{"formula": "SrNi2Ga2", "sg": "Fddd, #70", "xc": "r²SCAN+rVV10", "formation energy [eV/atom]": -0.41}
{"formula": "Ni3Si", "sg": "Pm-3m", "case": "Mg substituting for Si, 1 in 8", "xc": "PBEsol", "density of states within about 0.4 eV of the Fermi level [states/eV per atom]": 0.780}
{"formula": "Y3PtZn3Si2(10-10) slab", "sg": "P-62m, #189", "case": "17.6 Å thick film", "xc": "r²SCAN+D3(BJ)-ATM", "density of states within about 0.2 eV of the Fermi level [states/eV per atom]": 0.384}
{"formula": "Ti5Mo5Ge3Si3", "sg": "Cm, #8", "xc": "HSE06", "density of states within about 0.4 eV of the Fermi level [states/eV per atom]": 0.400}
{"formula": "K2NaNbSe4", "sg": "I-42m, #121", "xc": "PBEsol", "formation energy [eV/atom]": -1.01}
{"formula": "TaMn2Ge(110) slab", "sg": "Fm-3m, #225", "case": "10.4 Å thick film", "xc": "rMS-RPBEl", "remark": "doubtful: it includes the strain energy of another functional's geometry", "surface energy [J/m2]": 1.55}
{"formula": "Ca2Zn3In(010) slab", "sg": "Cm, #8", "case": "4.5 Å thick film", "xc": "HSEsol", "work function [eV]": 3.22}
{"formula": "HfTiPt2Se8", "case": "gallium-on-platinum substitution (Ga_Pt) (site 1 of 2) in a sheet, 1/4 substitution", "xc": "HSE06", "computed widest gap near the Fermi level [eV]": 1.140, "computed gap between filled and empty levels [eV]": 0.000}
{"formula": "MgLa2P2", "sg": "P4/mbm", "xc": "r²SCAN", "volume [Å³/atom]": 24.4}
{"formula": "La2Rh3Co2B4", "sg": "Fmmm, #69", "case": "neutral rhodium-on-lanthanum antisite defect (Rh_La), vs. pure elements, 33 atoms/cell", "xc": "MACE-MPA-0 (machine-learned potential)", "formation energy [eV]": 1.95}
{"formula": "NaHgF3", "sg": "R3c", "case": "(11-20) surface, 11.7 Å film", "xc": "r²SCAN+D3(BJ)-ATM", "computed smallest direct gap [eV]": 2.543}
{"formula": "Mg2Cd3HgS6", "sg": "Cm, #8", "case": "arsenic-on-sulfur substitution (As_S) (next to 3 Cd and 1 Mg), 1/18 substitution", "xc": "SevenNet-l3i5 (machine-learned potential)", "substitution energy [eV]": 1.93}
{"formula": "PuMn2Si2(100) slab", "sg": "I4/mmm, #139", "case": "7.6 Å thick film", "xc": "PBEsol", "computed band gap [eV]": 0.00}
{"formula": "BaCa2Mg2In2", "sg": "R-3m, #166", "xc": "MS0", "density of states within about 0.4 eV of the Fermi level [states/eV per atom]": 0.592}
{"formula": "Rb2SbF5", "sg": "Cmcm", "case": "(001) surface, 13.6 Å film", "xc": "r²SCAN+D4", "electron affinity [eV]": 1.40}
{"formula": "ordered Hf0.75Ti0.25As", "sg": "P3m1, #156", "case": "vanadium-on-titanium substitution, 1/4 substitution", "xc": "r²SCAN", "lattice constant a [Å]": 3.767, "lattice constant c [Å]": 12.49, "mean distance from the doped site to its 6 nearest neighbours [Å]": 2.608, "change in volume per atom [%]": 0.110}
{"formula": "Sc2STe2", "sg": "Cm, #8", "case": "2D sheet, 2 layers thick", "xc": "LDA", "remark": "doubtful: the gap is so narrow that the bands may be crossed or inverted", "computed band gap [eV]": 0.12}
{"formula": "CrRh7", "sg": "Fm-3m, #225", "case": "neutral vacancy on the rhodium sublattice (V_Rh) (next to 2 Cr and 10 Rh), 32-atom simulation cell, Rh-rich chemical potentials", "xc": "PBEsol", "formation energy [eV]": 2.28}
{"formula": "PdSnSe4", "sg": "C2/m, #12", "case": "arsenic-on-selenium substitution (As_Se) (next to 2 Pd and 1 Sn), 1/24 substitution", "xc": "r²SCAN+D3(BJ)", "lattice constant a [Å]": 11.47, "lattice constant b [Å]": 3.802, "lattice constant c [Å]": 6.486, "mean distance from the doped site to its 3 nearest neighbours [Å]": 2.557, "change in volume per atom [%]": -0.558}
{"formula": "RbCaBrI2(010) slab", "sg": "P21/m, #11", "case": "9.2 Å thick film", "xc": "HSE06", "computed smallest direct gap [eV]": 4.597}
{"formula": "Ag2In5Sn", "sg": "Cm", "case": "(010) surface, 6.4 Å film", "xc": "optB88-vdW", "remark": "doubtful: it includes the strain energy of another functional's geometry", "surface energy [J/m2]": 0.39}
{"formula": "Ra2GeO4", "sg": "I4/mmm", "case": "(001) surface, 13.3 Å film", "xc": "PBEsol", "surface energy [J/m2]": 0.25}
{"formula": "β-arsenic tritelluride", "sg": "R-3m, #166", "case": "silicon-on-tellurium substitution (Si_Te) (3-fold site), 1/21 substitution", "xc": "LDA", "computed gap between filled and empty levels [eV]": 0.000}
{"formula": "Ti5Cu3", "sg": "P4/mmm, #123", "case": "neutral titanium-on-copper antisite defect (Ti_Cu) (site 2 of 2), supercell of 32 atoms", "xc": "HSE06", "density of states within about 0.4 eV of the Fermi level [states/eV per atom]": 0.582}